reaction Al(CH3CH(CH2)CH3)2(acac)* → Al(CH3CH(CH2)CH3)(acac)* + CH3CH(CH2)CH3* on Al/Cu-terminated θ-CuAl2(101), acac: acetylacetonate by harmonic transition-state theory on RPBE//rev-vdW-DF2 (remark: the reactant is unbound in this method, so this means little) => log10 of the forward rate constant in s⁻¹ at 200 °C 6.8, log10 of the forward rate constant in s⁻¹ at 300 °C 7.9, log10 of the forward rate constant in s⁻¹ at 400 °C 8.6
reaction MoH2Cp2* → MoH2(Cp)* + (Cp)* on Si-terminated tetragonal MoSi2(112) precovered with 6.1 Cl per nm², surface cell area 1.65 nm² by harmonic transition-state theory on r2SCAN+rVV10//rev-vdW-DF2 (remark: the same calculation in rev-vdW-DF2 missed its lab check on clean surfaces' barriers; the surface itself rearranges; includes a transfer of charge that depends on the cell, and is probably overstated; the layer rearranges into a higher form than its reference, and a lower one may exist; the search may have missed a lower arrangement of the layer; may include a further rebuilding of the surface; DFT didn't follow the whole path; may be too fast, as any rise to the separated fragments isn't counted) => log10 of the forward rate constant in s⁻¹ at 200 °C -16.3, log10 of the forward rate constant in s⁻¹ at 300 °C -11.2, log10 of the forward rate constant in s⁻¹ at 400 °C -7.7